Simulation summary

the reaction CH3CH2CH2* → CH3CH2CH* + H* on Si-terminated C54-TiSi2(111) was studied in harmonic transition-state theory on r2SCAN+rVV10//rev-vdW-DF2 (remark: the same calculation in rev-vdW-DF2 missed its lab check on barriers), where its log₁₀ of the forward rate constant kf (s⁻¹) at 200 °C equals 4.4, its log₁₀ of the forward rate constant kf (s⁻¹) at 300 °C equals 5.9, its log₁₀ of the forward rate constant kf (s⁻¹) at 400 °C equals 6.9 and its log10 of the backward rate constant in site⁻¹ s⁻¹ at 300 °C and unit coverages equals 9.0.
a pair of neutral He and Ge atoms in vacuum (zero of energy at infinitely separated atoms, lowest electronic state obtained) was studied in scalar-relativistic r2SCAN (remark: not checked against measurements), where its pair interaction energy at an interatomic distance of 2.2 Å equals 0.099 eV and its pair interaction energy at an interatomic distance of 2.4 Å equals 0.043 eV.
SiClOC(CH3)(CHC(CH3)(O)) adsorbed on Ni/Si-terminated NiSi(010) (axes b < a < c) was studied in rev-vdW-DF2, where its sum of net atomic Bader charges over the adsorbate equals -1.81 e, its ΔΦ_ads at an area of 1.16 nm² per adsorbate equals -0.43 eV and its highest harmonic wavenumber of the adsorbate equals 3035 cm⁻¹.
The reaction [C5H7O2]* + HfCp(OMe)3 → OMe* + [C5H7O2]Hf(C5H5)(OMe)2 (HfCp(OMe)3 = (cyclopentadienyl)trimethoxohafnium) at a full inhibitor layer of acetylacetone (enol) (bound by Hacac + NH2* → C5H7O2* + NH3; 3.4 per nm²) on amorphous Si3N4 with 4.3 NH2 and 4.3 NH per nm² (1.16 nm² cell) was studied in r2SCAN+rVV10 (remark: not checked against measurements; from a constrained structure, not a true saddle; its edge-sharing tetrahedra may be unusually reactive; one patch of a glass that a learned potential made; the slab has a lower form), where its TS energy relative to separated reactants equals 3.40 eV and its activation barrier relative to the adsorbed state equals 4.27 eV.
An O atom (bonded to 1 In and 3 Zn; 3.13 Å from the defect) at an O vacancy holding two H (charge 0; as two H on metals; the missing O was bonded to 1 In, 1 Ga and 1 Zn; nearest metals Ga at 2.2 Å, Zn at 2.2 Å, In at 2.3 Å, Zn at 3.3 Å and Zn at 3.5 Å) in amorphous In-Ga-Zn oxide (In:Ga:Zn = 1:3:6) was studied in DFT-r2SCAN (remark: not checked against measurements; a learned potential made the glass; with the core hole its sign may differ), where its initial-state O 1s core-level binding energy shift relative to the O average in the defect-free film equals 0.01 eV and its initial-state O 1s core-level binding energy shift relative to the same atom in the defect-free structure equals 0.06 eV.
a pair of neutral Tc and Rh atoms in vacuum (lowest-energy electronic solution found, head-on encounter, energy as ECM) was studied in scalar-relativistic LDA (remark: not checked against measurements), where its internuclear separation at closest approach for E = 1 eV equals 1.614 angstrom, its internuclear separation at closest approach for E = 3 eV equals 1.569 angstrom, its internuclear separation at closest approach for E = 10 eV equals 1.471 angstrom, its internuclear separation at closest approach for E = 30 eV equals 1.323 angstrom, its internuclear separation at closest approach for E = 100 eV equals 1.114 angstrom and its internuclear separation at closest approach for E = 300 eV equals 0.906 angstrom.
the dissociation of adsorbed Ti(C2H4)Cl3 into adsorbed TiCl3 and C2H4 on the Al-terminated Al3Ti(110) surface was studied in harmonic transition-state theory on RPBE//rev-vdW-DF2, where its log₁₀ of the forward rate constant kf (s⁻¹) at 200 °C equals 7.9, its log₁₀ of the forward rate constant kf (s⁻¹) at 300 °C equals 8.9, its log₁₀ of the forward rate constant kf (s⁻¹) at 400 °C equals 9.6 and its log10 of the backward rate constant in site⁻¹ s⁻¹ at 300 °C and unit coverages equals 11.8.
A Zn atom (with a share of the trapped electrons; neighbours O at 1.96, 1.99 and 2.04 Å; nearest metal Zn at 2.48 Å; 2.11 Å from the defect) at an O vacancy holding one H (charge -1; as H on metal; the missing O was bonded to 1 In, 1 Ga and 2 Zn; nearest metals Zn at 1.6 Å, In at 1.6 Å, Zn at 2.1 Å, Zn at 2.4 Å and Ga at 2.9 Å) in amorphous In-Ga-Zn oxide (In:Ga:Zn = 1:1:4) was studied in LAK on r2SCAN geometries (remark: such values missed their lab check; a learned potential made the glass; it may ionize in a larger cell; metals trap two of the electrons, and in HSE06 such forms are almost never as stable as charge +1), where its nuclear quadrupole coupling constant C_Q of ⁶⁷Zn equals 27.8 MHz and its quadrupolar asymmetry parameter ηQ equals 0.13.
Within ωB97M-V//PBE0-D3(BJ), the gas-phase reaction AlH2(CH2CHCH2) → AlH(CH2CHCH2) + H (remark: not checked against measurements) is found to have a ΔH_298K of reaction of 348.9 kJ mol⁻¹.
Within LAK + Landauer transport, the non-symmetric (1 0 -1)/(-3 3 -2) boundary between C11b MoSi2 crystallites misoriented by 83° (remark: the same calculation in r2SCAN missed its lab check on pure metals' clean boundaries; sensitive to the cell, as the crystal has few channels) is found to have a specific resistance of 44.7 fΩ m², an average probability that an electron coming from the (1 0 -1) grain is reflected of 83.5 %, an average probability that an electron coming from the (-3 3 -2) grain is reflected of 82.6 % and a specific Landauer conductance (per unit area) of 0.01859 ×10¹⁵ S/m².
Within scalar-relativistic Hartree-Fock, a pair of neutral Ne and In atoms in vacuum (zero of energy at infinitely separated atoms, lowest electronic state obtained) (remark: not checked against measurements) is found to have a pair interaction energy at an interatomic distance of 1.1 Å of 57.45 eV, a pair interaction energy at an interatomic distance of 1.2 Å of 36.29 eV, a pair interaction energy at an interatomic distance of 1.3 Å of 23.08 eV, a pair interaction energy at an interatomic distance of 1.4 Å of 14.87 eV, a pair interaction energy at an interatomic distance of 1.5 Å of 9.752 eV and a pair interaction energy at an interatomic distance of 1.6 Å of 6.526 eV.
the reaction BH3* → BH2* + H* on Co(0001) was studied in optB88-vdW//rev-vdW-DF2 (remark: not checked against measurements), where its reaction energy relative to isolated adsorbed species, without coadsorbate interactions equals 0.06 eV.
Within transition-state theory on optB88-vdW//r2SCAN+rVV10, the reaction Ru(dmbd)(CO)3 → Ru(dmbd)(CO)3* (between the inhibitors; Ru(dmbd)(CO)3 = tricarbonyl(2,3-dimethylbutadiene)ruthenium) at a full inhibitor layer of pyridine (bound by pyridine → pyridine*; 2.5 per nm²) on bare Ru(0001) slab (at a gas pressure of 10 Pa, in a 1.57 nm² simulation cell) (remark: not checked against measurements; from a constrained structure, not a true saddle; other bonds change too; the inhibitors move aside, over an unknown barrier; the top may be a constrained point on the way into the layer; with estimated vibrations) is found to have a log10 of the site-normalised net rate (s⁻¹) at 150 °C, parallel reactions not considered of -11.0, a log10 of the site-normalised net rate (s⁻¹) at 250 °C, parallel reactions not considered of -9.4 and a log10 of the site-normalised net rate (s⁻¹) at 350 °C, parallel reactions not considered of -8.3.
Within r2SCAN+rVV10//PBE0-D3(BJ), the gas-phase reaction SiHF3 → SiF2 + HF (remark: the same calculation in ωB97M-V missed its lab check on main-group barriers) is found to have an enthalpy of activation at 298 K for a single step of 351.9 kJ mol⁻¹.
Within r2SCAN+rVV10, one NH3 molecule in methyl-terminated OSG (SiCOH) with Me/Si = 1.0 (Si22C22O33H66 cell) (at the migration bottleneck of one glass model, centred 1.61 Å from the nearest atom before gas insertion, tightest contact 1.97 Å from guest H to host H) (remark: the glass is a bond-switching model; one of the path's saddles is unconfirmed, so the barrier may be too low; a lower path may be missing; the top is approximate, as no saddle converged) is found to have a distance covered in the barrier-crossing hop of 3.4 angstrom, a largest net host-atom displacement for the hop across the barrier of 1.0 angstrom, an energy barrier for that single jump from its higher-energy side at coarser settings of 0.00 eV and an ETS − E(deeper site) for that single hop at coarser settings of 0.35 eV.
Within HSE06 on r2SCAN+rVV10 geometries, wurtzite GaN doped with 25% B on the cation sites (zero pressure, single Ga36B12N48 SQS realization, uniform (no nucleation or domain walls) switching through the layered hexagonal structure) (remark: not checked against measurements) is found to have a transition-state energy for polarization switching, relative to the initial polar state of 338.1 meV per formula unit.